Calculated properties

Nb-Zn compound Nb7Zn6 [R-3m, No. 166], (01-18) surface | r²SCAN | E_surf 2.2 J/m2
hafnium zirconium nitride (HfZr4N4) [I4/m, No. 87], (310) surface | r²SCAN | E_surf 1.7 J/m2
tantalum niobium lead carbide (Ta7Nb8PbC16) [P-1, No. 2], (312) surface | r²SCAN | E_surf 1.2 J/m2
Ba-Mg-Ag compound BaMg9Ag2 [I41/amd, No. 141], (211) surface | r²SCAN | E_surf 0.8 J/m2
K2BaMg(PO4)2 [P-3m1], (11-20) surface | r²SCAN | E_surf 0.8 J/m2
barium gadolinium molybdenum oxide (Ba2GdMoO6) [I4/m, No. 87], (001) surface | r²SCAN | E_surf 1.0 J/m2
barium magnesium cadmium telluride (BaMg12Cd3Te16) [I-43m, No. 217], (211) surface | r²SCAN (remark: perhaps lowered by a distortion) | E_surf 0.5 J/m2
La-Pd-Sn compound LaPdSn [P63/mmc, No. 194], (10-13) surface | r²SCAN | E_surf 0.8 J/m2
Ni7Ir3 [C2/m], (100) surface | r²SCAN | E_surf 2.4 J/m2
Cu2CdSnTe3S [Cm], (010) surface | r²SCAN | E_surf 0.4 J/m2
Bi11NiF36 [C2], (201) surface | PBEsol | E_surf 0.4 J/m2
Ti-Ta-Nb compound Ti4Ta2Nb5 [P-1, No. 2], (012) surface | r²SCAN | E_surf 2.2 J/m2
PrCuSe2 [P21/c], (011) surface | r²SCAN | E_surf 0.5 J/m2
calcium telluride (CaTe3) [Cmcm, No. 63], (010) surface | r2SCAN+rVV10 | E_surf 0.2 J/m2
K2Si [R-3m], (01-18) surface | r2SCAN+rVV10 | E_surf 0.3 J/m2
cerium palladium arsenide (CePd5As) [R-3, No. 148], (11-20) surface | r²SCAN | E_surf 1.3 J/m2
tetragonal inverse spinel zinc orthogermanate, (001) surface | r²SCAN | E_surf 1.1 J/m2
TiCuSi [Pnma], (013) surface | r²SCAN | E_surf 2.1 J/m2
scandium hafnium nitride (Sc4HfN5) [Immm, No. 71], (010) surface | r²SCAN | E_surf 1.5 J/m2
B20 PtAl [P213], (210) surface | LDA | E_surf 2.1 J/m2
strontium gold phosphide (SrAu2P4) [Fddd, No. 70], (001) surface | r²SCAN | E_surf 0.4 J/m2
Cu2GaBS4 [I-4], (110) surface | r²SCAN | E_surf 0.5 J/m2
SrAg2GeSe4 [I222], (100) surface | r²SCAN | E_surf 0.3 J/m2
hafnium vanadium oxide (Hf15VO32) [Cm, No. 8], (001) surface | r²SCAN | E_surf 1.2 J/m2